Calculated properties

With r2SCAN, we obtain for F_i diffusion in hexagonal tantalum disilicide [P6222] (at the highest saddle for diffusion in three dimensions, F next to 2 Si and 1 Ta) (remark: rough, from a coarse k-mesh) a relaxation volume of 13.0 Å³.
Calculations on a Pt interstitial defect (Pt_i) in 4H-silicon carbide [P63mc] (in its lowest form at each charge) with r2SCAN (remark: not checked against measurements) yield a relaxation volume (charge +1, Fermi level at the valence band top) of 21.7 Å³, a relaxation volume (charge +1, Fermi level at the conduction band bottom) of 22.1 Å³, a slope of the formation energy with tensile biaxial strain in the (001) plane (charge +1, Fermi level at the valence band top) of -661 meV/%, a slope of the formation energy with tensile strain under uniaxial stress along [100] (charge +1, Fermi level at the valence band top, minimum over orientations) of -295 meV/% and a slope of the formation energy with tensile strain under uniaxial stress along [100] (charge +1, Fermi level at the valence band top, maximum over orientations) of -216 meV/%.
With HSE06, we obtain for P on Si's site next to interstitial O in beta-Si3N4 [P63/m] (in its lowest form at each charge) (remark: not checked against measurements) a relaxation volume (charge 0) of 2.2 Å³.
Calculations on substitutional Y on the Ta site (YTa) in rock salt tantalum monocarbide with RPBE (remark: not checked against measurements) yield a relaxation volume of 6.8 Å³, a slope of the formation energy with tensile biaxial strain in the (001) plane of -216 meV/% and a slope of the formation energy with tensile strain under uniaxial stress along [100] of -92 meV/%.
With DD-r²SCAN, we obtain for the Ge self-interstitial (Ge_i) in germanium (in its lowest form at each charge) a relaxation volume (charge 0) of 24.1 Å³, a slope of the formation energy with tensile biaxial strain in the (001) plane (charge 0, minimum over orientations) of -173 meV/%, a slope of the formation energy with tensile biaxial strain in the (001) plane (charge 0, maximum over orientations) of -131 meV/%, a slope of the formation energy with tensile strain under uniaxial stress along [110] (charge 0, minimum over orientations) of -128 meV/% and a slope of the formation energy with tensile strain under uniaxial stress along [110] (charge 0, maximum over orientations) of -41 meV/%.
Calculations on substitutional Hg on the In site (HgIn) in bixbyite indium(III) oxide [Ia-3] (in its lowest form at each charge) with HSE06 (remark: not checked against measurements) yield a relaxation volume (charge -1, Fermi level at the valence band top) of 7.0 Å³, a relaxation volume (charge -1, Fermi level at the conduction band bottom) of 1.0 Å³, a slope of the formation energy with tensile biaxial strain in the (001) plane (charge -1, Fermi level at the valence band top, minimum over orientations) of -82 meV/%, a slope of the formation energy with tensile biaxial strain in the (001) plane (charge -1, Fermi level at the valence band top, maximum over orientations) of -67 meV/%, a slope of the formation energy with tensile strain under uniaxial stress along [110] (charge -1, Fermi level at the valence band top, minimum over orientations) of -33 meV/% and a slope of the formation energy with tensile strain under uniaxial stress along [110] (charge -1, Fermi level at the valence band top, maximum over orientations) of -12 meV/%.
With HSE06, we obtain for a F interstitial defect (F_i) in silicon (in its lowest form at each charge) a relaxation volume (charge +1, Fermi level at the valence band top) of 13.7 Å³, a relaxation volume (charge +1, Fermi level at the conduction band bottom) of 10.9 Å³, a slope of the formation energy with tensile biaxial strain in the (001) plane (charge +1, Fermi level at the valence band top) of -106 meV/%, a slope of the formation energy with tensile strain under uniaxial stress along [110] (charge +1, Fermi level at the valence band top, minimum over orientations) of -94 meV/% and a slope of the formation energy with tensile strain under uniaxial stress along [110] (charge +1, Fermi level at the valence band top, maximum over orientations) of -5 meV/%.
Calculations on substitutional Li on the Zn site adjacent to a H interstitial defect (Li_Zn–H_i) in monoclinic IGZO [P2/m] (with its cations ordered, in its lowest form at each charge) with HSE06 (remark: not checked against measurements) yield a relaxation volume (charge +1, Fermi level at the valence band top) of 3.4 Å³ and a relaxation volume (charge +1, Fermi level at the conduction band bottom) of 7.1 Å³.
Calculations on a Mg vacancy (VMg) in magnesia (in its lowest form at each charge) with HSEsol (remark: not checked against measurements) yield a relaxation volume (charge 0) of 1.9 Å³.
Calculations on H trapped at a vacancy of Al in Ni2Al3 [P-3m1] (the lowest of the inequivalent Al sites, H next to 1 Ni) with r2SCAN (remark: rough, from a coarse k-mesh) yield a relaxation volume of -2.6 Å³.
With r2SCAN, we obtain for Mg on Cu's site in CuAl [C2/m] (the 4i Cu site whose nearest neighbor is Al at 2.38 Å, cell with β = 125°) a relaxation volume (240-site supercell) of 10.5 Å³, a distance from the defect atom to the nearest Cu atom of 2.51 Å, a displacement of the Mg defect atom from the center of its site of 0.17 Å and a Bader charge of the Mg defect atom of 1.54 e.
With r2SCAN, we obtain for an As vacancy adjacent to a Ga vacancy (VAs–VGa) in gallium(III) arsenide (in its lowest form at each charge) a relaxation volume (charge +1, Fermi level at the valence band top) of 2.7 Å³, a relaxation volume (charge +1, Fermi level at the conduction band bottom) of 20.4 Å³, a slope of the formation energy with tensile biaxial strain in the (001) plane (charge +1, Fermi level at the valence band top, minimum over orientations) of -47 meV/%, a slope of the formation energy with tensile biaxial strain in the (001) plane (charge +1, Fermi level at the valence band top, maximum over orientations) of 3 meV/%, a slope of the formation energy with tensile strain under uniaxial stress along [110] (charge +1, Fermi level at the valence band top, minimum over orientations) of -45 meV/% and a slope of the formation energy with tensile strain under uniaxial stress along [110] (charge +1, Fermi level at the valence band top, maximum over orientations) of 11 meV/%.
With r2SCAN, we obtain for Si on Al's site next to Si on Al's site in wurtzite AlN [P63mc] (in its lowest form at each charge) (remark: the pair may not be bound; not checked against measurements) a relaxation volume (charge +2, Fermi level at the valence band top) of -5.8 Å³, a relaxation volume (charge +2, Fermi level at the conduction band bottom) of 7.7 Å³, a slope of the formation energy with tensile biaxial strain in the (001) plane (charge +2, Fermi level at the valence band top) of 323 meV/%, a slope of the formation energy with tensile strain under uniaxial stress along [100] (charge +2, Fermi level at the valence band top, minimum over orientations) of 115 meV/% and a slope of the formation energy with tensile strain under uniaxial stress along [100] (charge +2, Fermi level at the valence band top, maximum over orientations) of 116 meV/%.
Calculations on Tl_Ga at the (111) CTB in cubic gallium(III) phosphide [F-43m] (a rotation twin, charge 0) with r²SCAN (VASP) yield a relaxation volume (far from the fault) of 11.5 Å³.
With HSE06, we obtain for substitutional Cr on the Si site (CrSi) in zinc blende SiGe [F-43m] (an ordered alloy, in its lowest form at each charge) (remark: not checked against measurements) a relaxation volume (charge -1, Fermi level at the valence band top) of 5.6 Å³, a relaxation volume (charge -1, Fermi level at the conduction band bottom) of 8.5 Å³, a slope of the formation energy with tensile biaxial strain in the (001) plane (charge -1, Fermi level at the valence band top, minimum over orientations) of -82 meV/%, a slope of the formation energy with tensile biaxial strain in the (001) plane (charge -1, Fermi level at the valence band top, maximum over orientations) of -17 meV/%, a slope of the formation energy with tensile strain under uniaxial stress along [110] (charge -1, Fermi level at the valence band top, minimum over orientations) of -88 meV/% and a slope of the formation energy with tensile strain under uniaxial stress along [110] (charge -1, Fermi level at the valence band top, maximum over orientations) of 9 meV/%.
Calculations on substitutional Be on the Al site (BeAl) in sapphire (aluminum oxide) (in its lowest form at each charge) with r2SCAN (remark: not checked against measurements) yield a relaxation volume (charge +1, Fermi level at the valence band top) of 1.2 Å³ and a relaxation volume (charge +1, Fermi level at the conduction band bottom) of 9.1 Å³.
Calculations on Cu on a lattice site adjacent to a lattice vacancy (CuAl–VAl) in aluminum (in the lowest form on its migration path) with RPBE (remark: a rival form or path lies close; the same calculation in PBEsol missed its lab check) yield a relaxation volume of -10.6 Å³.
Calculations on a H interstitial defect adjacent to a H interstitial defect (H_i–H_i) in monoclinic HZO [Pc] (an ordered alloy, in its lowest form at each charge) with HSE06 (remark: not checked against measurements) yield a relaxation volume (charge 0) of 5.1 Å³, a slope of the formation energy with tensile biaxial strain in the (001) plane (charge 0) of -117 meV/% and a slope of the formation energy with tensile strain under uniaxial stress along [100] (charge 0) of -29 meV/%.
Calculations on Li on a lattice site (LiC) in diamond (carbon) (in its lowest form at each charge) with r2SCAN (remark: the spin is unsure) yield a relaxation volume (charge +1, Fermi level at the valence band top) of 5.7 Å³, a relaxation volume (charge +1, Fermi level at the conduction band bottom) of 6.5 Å³, a slope of the formation energy with tensile biaxial strain in the (001) plane (charge +1, Fermi level at the valence band top) of -284 meV/%, a slope of the formation energy with tensile strain under uniaxial stress along [110] (charge +1, Fermi level at the valence band top, minimum over orientations) of -200 meV/% and a slope of the formation energy with tensile strain under uniaxial stress along [110] (charge +1, Fermi level at the valence band top, maximum over orientations) of -80 meV/%.
With HSE06, we obtain for Cu at the B position in BN [No. 216] (in its lowest form at each charge) (remark: not checked against measurements) a relaxation volume (charge 0) of 8.7 Å³, a slope of the formation energy with tensile biaxial strain in the (001) plane (charge 0, minimum over orientations) of -389 meV/%, a slope of the formation energy with tensile biaxial strain in the (001) plane (charge 0, maximum over orientations) of -318 meV/%, a slope of the formation energy with tensile strain under uniaxial stress along [110] (charge 0, minimum over orientations) of -254 meV/% and a slope of the formation energy with tensile strain under uniaxial stress along [110] (charge 0, maximum over orientations) of -139 meV/%.
Calculations on the Al self-interstitial (Al_i) in cubic AlZr3 [Pm-3m] with r2SCAN (remark: a host atom left its site as it relaxed; another form has nearly the same energy) yield a relaxation volume (216-site supercell) of 25.6 Å³, a distance from the defect atom to the nearest Al atom of 2.40 Å and a Bader charge of the Al defect atom of -0.89 e.
With DD-r²SCAN, we obtain for substitutional Ti on the Hf site (TiHf) in zircon-type hafnium orthosilicate (in its lowest form at each charge) (remark: not checked against measurements) a relaxation volume (charge 0) of -6.9 Å³, a slope of the formation energy with tensile biaxial strain in the (001) plane (charge 0) of 165 meV/% and a slope of the formation energy with tensile strain under uniaxial stress along [100] (charge 0) of 78 meV/%.
With DD-r²SCAN, we obtain for substitutional Se on the O site (SeO) in monoclinic zirconium dioxide [P21/c] (in its lowest form at each charge) (remark: not checked against measurements) a relaxation volume (charge -1, Fermi level at the valence band top) of 7.9 Å³ and a relaxation volume (charge -1, Fermi level at the conduction band bottom) of 7.6 Å³.
Calculations on Ti on Si's site in CoSi [P213] with r2SCAN yield a relaxation volume (216-site supercell) of 5.1 Å³, a distance from the defect atom to the nearest Co atom of 2.39 Å and a Bader charge of the Ti defect atom of 1.41 e.
With r2SCAN, we obtain for O migration by the interstitial mechanism in CuAl2 [I4/mcm] (at the highest saddle for diffusion along [001], O next to 3 Al) (remark: rough, from a coarse k-mesh) a relaxation volume of 10.4 Å³.
With DD-r²SCAN, we obtain for As on Ge's site in rutile GeO2 [P42/mnm] (in its lowest form at each charge) (remark: not checked against measurements) a relaxation volume (charge +1, Fermi level at the valence band top) of -0.9 Å³, a relaxation volume (charge +1, Fermi level at the conduction band bottom) of 7.5 Å³, a slope of the formation energy with tensile biaxial strain in the (001) plane (charge +1, Fermi level at the valence band top) of 9 meV/% and a slope of the formation energy with tensile strain under uniaxial stress along [100] (charge +1, Fermi level at the valence band top) of 2 meV/%.
With r2SCAN, we obtain for Ta on Al's site in B2 RuAl [Pm-3m] (remark: not checked against measurements) a relaxation volume of 5.2 Å³, a slope of the formation energy with tensile biaxial strain in the (001) plane of -77 meV/% and a slope of the formation energy with tensile strain under uniaxial stress along [100] of -26 meV/%.
With r2SCAN, we obtain for a vacant Ti site at the coherent twin boundary whose (111) twinning plane passes through the cation sites of cubic titanium mononitride [Fm-3m] a relaxation volume (far from the fault) of -3.1 Å³.
Calculations on an Ag interstitial defect (Ag_i) in baddeleyite-type hafnia (in the lowest form on its migration path) with PBEsol (remark: a rival form or path lies close; not checked against measurements) yield a relaxation volume (charge +2, Fermi level at the valence band top) of 11.1 Å³ and a relaxation volume (charge +2, Fermi level at the conduction band bottom) of 14.1 Å³.
With r2SCAN, we obtain for C substituting for Si in an off-center position in orthorhombic Rh2Si [Pnma] a relaxation volume (192-site supercell) of -1.2 Å³, a distance from the defect atom to the nearest Rh atom of 2.00 Å, a displacement of the C defect atom from the center of its site of 0.94 Å and a Bader charge of the C defect atom of -0.53 e.
With RPBE, we obtain for Ni on a lattice site adjacent to a lattice vacancy (NiMo–VMo) in molybdenum (in the lowest form on its migration path) (remark: the same calculation in PBEsol missed its lab check) a relaxation volume of -9.6 Å³.
With r2SCAN, we obtain for vacancy-mediated Ta self-diffusion in hexagonal tantalum mononitride [P-62m] (self-diffusion) a relaxation volume (in the lowest state) of -3.7 Å³ and a relaxation volume (at the transition state) of -1.0 Å³.